First-principles data

Rb2FeF5 (P4/mmm), neutral F vacancy (2-fold site), 32-atom cell by r2SCAN (remark: not the ground state) => mean outward shift of the defect site's first shell of neighbours 0.011 Å, largest shift of a host atom 0.239 Å
MoIr<sub>3</sub>Al<sub>2</sub> (P4/mmm) by r2SCAN => volume 13.8 Å³ per atom
MgCd2STe2 (P3m1), (11-20) surface, 8.8 Å film by r2SCAN => calculated band gap 2.13 eV
Li<sub>5</sub>CuO<sub>4</sub> (C2/m) by SevenNet-0 (machine-learned potential) => volume 9.8 Å³ per atom
L21 Ni<sub>2</sub>CuSb, (110) face, 10.4 Å film by HSE06 (remark: doubtful: it includes the strain energy of another functional's geometry) => surface energy 1.17 J/m²
Zr<sub>2</sub>SOH<sub>2</sub>Br<sub>2</sub> (Pm) by rev-vdW-DF2 => volume 17.1 Å³ per atom
TaAuZn<sub>2</sub> (Cmmm) by r2SCAN => lattice constant a 4.067 Å, lattice constant b 4.066 Å, lattice constant c 7.595 Å, density 13.45 g/cm³, mean distance to the nearest neighbour 2.764 Å, mean distance from Au to its 12 nearest neighbours 2.790 Å
OsO<sub>2</sub>Cl<sub>2</sub> (I4/mmm) by HISS => calculated band gap 0.00 eV
ZnInGa (C2/m), (001) face, 6.0 Å film by HSE03+SOC => work function 4.20 eV
C7NH3S (P1) by r²SCAN+D3(BJ) => energy of formation 0.01 eV per atom
Sn5HgSe6 (C2/m), (010) surface, 18.8 Å film by optPBE-vdW => work function 4.56 eV
IrSnSe<sub>4</sub> (C2/m), two-dimensional crystal, 1 layer by rVV10 => cleavage energy 0.52 J/m²
LiCaSb (Pnma), (001) face, 16.4 Å film by LDA => electron affinity 2.06 eV
YCo<sub>2</sub>BGe (I4mm) by MACE-MPA-0 (machine-learned potential) => volume 13.7 Å³ per atom
Cs2LiCrBr6 (P-3m1) by PBEsol => volume 30.5 Å³ per atom
K<sub>2</sub>CdAsH (P2<sub>1</sub>/m), point defect In<sub>Cd</sub>, 1 in 8 by LDA (remark: doubtful: it includes the strain energy of another functional's geometry) => substitution energy 0.74 eV